{"formula": "silicon-XII", "case": "-0.5% biaxial strain in the (0001) plane", "xc": "SevenNet-0 (machine-learned potential)", "lowest zone-centre optic mode frequency (negative when imaginary) [1/cm]": 108.3}
{"formula": "tetragonal LaNi2Ge2", "sg": "#139", "xc": "r2SCAN", "lowest zone-centre optic mode frequency (negative when imaginary) [1/cm]": 22.55}
{"formula": "trigonal Sc3Si2Cl", "sg": "#164", "xc": "PBEsol", "lowest zone-centre optic mode frequency (negative when imaginary) [1/cm]": 108.8}
{"formula": "orthorhombic GaAl2P2As", "sg": "#44", "xc": "r2SCAN", "lowest zone-centre optic mode frequency (negative when imaginary) [1/cm]": 111.0}
{"formula": "hexagonal Ga2TeSe", "sg": "#186", "case": "+3% biaxial strain in the (0001) plane, other dimensions held", "xc": "r2SCAN+rVV10", "lowest zone-centre optic mode frequency (negative when imaginary) [1/cm]": 15.05}
{"formula": "Co2Mn", "sg": "I4/mcm", "xc": "PET-OMat-S (machine-learned potential)", "lowest zone-centre optic mode frequency (negative when imaginary) [1/cm]": 50.26}
{"formula": "rhombohedral Al2PAs", "sg": "#160", "xc": "PET-OMat-S+D3(BJ) (machine-learned potential)", "lowest zone-centre optic mode frequency (negative when imaginary) [1/cm]": 80.85}
{"formula": "tetragonal MnFeCo6", "sg": "#123", "xc": "MACE-MPA-0 (machine-learned potential)", "lowest zone-centre optic mode frequency (negative when imaginary) [1/cm]": 131.4}
{"formula": "TaNb5As2P4", "sg": "Imm2", "xc": "SevenNet-0 (machine-learned potential)", "lowest zone-centre optic mode frequency (negative when imaginary) [1/cm]": 43.52}
{"formula": "ZrSe2", "sg": "P-3m1", "case": "on the lattice of PtSe2", "xc": "r2SCAN+rVV10", "remark": "doubtful: it relaxed to a cell whose proportions differ from the given one's by over 8%", "lowest zone-centre optic mode frequency (negative when imaginary) [1/cm]": 164.9}
{"formula": "tetragonal W2SiC", "sg": "#123", "case": "on the lattice of Ta2SiC", "xc": "PET-OMAD-S (machine-learned potential)", "lowest zone-centre optic mode frequency (negative when imaginary) [1/cm]": -161.1}
{"formula": "cubic CuAl3", "sg": "#221", "xc": "SCAN", "lowest zone-centre optic mode frequency (negative when imaginary) [1/cm]": 111.5}